According to DFT (PBEsol), NaAgAu2O2 [Cmme, orthorhombic] (2/2 superlattice) has a density of 8.644 g/cm³, a mean distance to the nearest neighbour of 2.042 Å, a lattice constant a of 6.639 Å, a lattice constant b of 7.529 Å, a lattice constant c of 17.12 Å and a mean distance from Ag to its 2 nearest neighbours of 2.107 Å.
According to r2SCAN+rVV10, a sheet of MoSe2 has an electron affinity of 3.86 eV.
At the rVV10 level, a two-dimensional crystal of gallium selenide shows an electron affinity of 4.05 eV.
According to DFT (PBEsol), BST50 [P4/mmm, tetragonal] (1/1 superlattice) has an electron effective mass of 0.55 electron masses.
At the DFT (LDA) level, a two-dimensional crystal of cobalt ditelluride (bilayer, parallel stacking, Te over Co) shows a work function of 5.02 eV.
At the MACE-MPA-0 (machine-learned potential) level, Zr4C2SeS [P-6m2] (1 + 1 superlattice) shows a volume of 16.1 Å³ per atom.
According to HSE06@PBE, a sheet of HfS2 has a computed smallest direct gap of 3.159 eV.
According to SevenNet-0 (machine-learned potential), YBiO2Cl2 [P4mm, tetragonal] (1/1 superlattice) has a bulk modulus of 61 GPa.
At the DFT (PBE) level, BaSnAsI [Pmm2, orthorhombic] shows a formation energy of -0.67 eV per atom.
At the DFT (r2SCAN) level, a two-dimensional crystal of indium monosulfide (double layer, 180° relative rotation, S facing a hollow of the other layer) shows an ionization energy of 6.34 eV.
At the Stillinger-Weber (force field) level, ZnHgS2 [P3m1] shows an elastic constant C44 of 22.92 GPa and a highest zone-centre vibration of the computed cell of 449.5 cm⁻¹.
At the DFT (r2SCAN) level, Li6O2BrCl [P4/mmm, tetragonal] (1/1 superlattice) (remark: doubtful) shows an electron effective mass of 0.43 electron masses.
At the PBE+D3(BJ) level, a two-dimensional crystal of BiSbSeTe2 (bilayer, parallel stacking, Te over Bi) (remark: doubtful) shows an electron affinity of 5.03 eV.
According to PBE+D3(BJ), a two-dimensional crystal of WSSe (untwisted bilayer, S facing a hollow of the other layer) has a lattice constant a of 3.220 Å, a mean distance to the nearest neighbour of 2.454 Å, a height between the outermost atoms of 9.527 Å and a spacing of the two layers' centres of 6.265 Å.
According to SCAN, Mg3O2S [P-3m1] has an electron effective mass of 0.31 electron masses.
At the PW91 level, Zr2Sn2S4SeTe3 [Cm] (1 + 1 superlattice) shows a density of states within about 0.4 eV of the Fermi level of 0.266 states/eV per atom.
According to DFT (r2SCAN), Mn2S2TeSe [Pm] (1 + 1 superlattice) has a density of states within about 0.4 eV of the Fermi level of 0.310 states/eV per atom, a spin polarisation near the Fermi level of 50.68 % and a largest spin moment on one atom of 3.200 μB.
According to PET-OMat-S (machine-learned potential), Zn2SSe [P-4m2, tetragonal] has a formation energy of -0.76 eV per atom.
At the DFT (PBE) level, Al2AsP [P3m1] (3 + 3 superlattice) shows an electron effective mass of 0.40 electron masses.
According to DFT (PBE), Ta2TiWC2N2 [P3m1] (1 + 1 superlattice) has a volume of 10.9 Å³ per atom.
According to DFT (r2SCAN), LaYH2O4 [Pm, monoclinic] (1/1 superlattice) has an electron effective mass of 0.59 electron masses.
According to DFT (PBEsol), CdZnSeTe [P3m1] has a lattice constant a of 4.282 Å, a lattice constant c of 7.025 Å, a density of 5.723 g/cm³, a mean distance to the nearest neighbour of 2.536 Å and a mean distance from Te to its 4 nearest neighbours of 2.667 Å.
According to LAK, Cd2SSe [P3m1, trigonal] (remark: doubtful: it includes the strain energy of another functional's geometry) has a formation energy of -0.86 eV per atom.
According to DFT (PBE), a two-dimensional crystal of platinum disulfide has an electron affinity of 4.57 eV.
At the DFT (PBEsol) level, Li2CuAgF4 [P-3m1] (2 + 2 superlattice) shows a density of 5.412 g/cm³, a mean distance to the nearest neighbour of 2.083 Å, a lattice constant a of 2.883 Å, a lattice constant c of 22.27 Å, a mean distance from Ag to its 6 nearest neighbours of 2.471 Å and a mean distance from Cu to its 6 nearest neighbours of 2.253 Å.
According to PBE+D3(BJ), a two-dimensional crystal of MoSTe (bilayer, parallel stacking, S over Mo) has a binding energy of the two layers of 0.596 J/m².
According to DFT (PBEsol), NbMoTiVSi4 [Pmm2, orthorhombic] (1/1 superlattice) has a volume of 14.4 Å³ per atom.
At the PBE+D3 level, a sheet of GaTe (two layers, turned 180°, Te over Te) shows a binding energy of the two layers of 0.167 J/m².
At the DFT (LDA) level, a sheet of PtNiSe2 shows a density of states within about 0.2 eV of the Fermi level of 0.634 states/eV per atom.
According to GFN1-xTB (tight binding), Pb3CdSe4 [C2/m, monoclinic] has a volume of 25.6 Å³ per atom.
At the DFT (LDA) level, a two-dimensional crystal of MoSSe (remark: doubtful) shows an electron affinity of 3.86 eV.
At the DFT (PBEsol) level, OsAsP [P21212, orthorhombic] (2/2 superlattice) shows a density of 10.40 g/cm³, a mean distance to the nearest neighbour of 2.367 Å, a lattice constant a of 5.259 Å, a lattice constant b of 6.051 Å, a lattice constant c of 5.942 Å and a mean distance from P to its 4 nearest neighbours of 2.385 Å.